Q: What does PBE0-D3(BJ)/SMD//B3LYP-D4 give for aqueous Si–N hydrolysis of the Si(NH2)3-NH2 cluster model of SiN_x with water as the attacking species (4 further explicit waters, in pure water, associative path) (remark: this method missed its lab check; the change with temperature is unreliable; ωB97M-V's Si-N barriers are far below those from measured etch rates)?
A: The log10 of the reaction rate per bond in 1/s from the Eyring equation for pure water at 80 °C is 1.0 and the log10 of the reaction rate per bond in 1/s from the Eyring equation for pure water at 160 °C is 1.5.

Q: What does DFT-PBEsol give for planar-constrained hexagonal h-ZnO with 25% of the cations replaced by Be (clamped to the wurtzite phase's (0001) plane at +3% biaxial strain, one quasi-random Zn36Be12O48 cell) (remark: not checked against measurements)?
A: The a lattice parameter is 3.185 angstrom and the lattice constant c is 4.731 angstrom.